Calculated properties

compound; case; functional; remark; d(C–N) at the transition state for the bond being cleaved [angstrom]; modulus of the imaginary harmonic frequency of the transition structure on a rigid slab [cm-1]; q_Bader(ads) at the TS [e]; ZPE difference between transition state and initial state [eV]
the reaction CH2NH2* → CH2* + NH2* on Ni/Si-terminated NiSi(010) (axes b < a < c); -; rev-vdW-DF2; -; 2.43; 248; -1.29; -0.17
HCN* → CH* + N* step on Al-terminated D0₂₃-ZrAl₃(110); -; rev-vdW-DF2; -; 2.01; 392; -3.10; -0.05
CH₃NH* → CH₃* + NH* on Al-terminated NiAl(100); -; rev-vdW-DF2; -; 2.16; 609; -1.35; -0.17
reaction CN* → C* + N* on Al/Co-terminated CoAl(110) precovered with 4.4 N per nm²; surface cell area 0.91 nm²; rev-vdW-DF2; the surface itself rearranges; 1.79; 422; -2.26; -0.06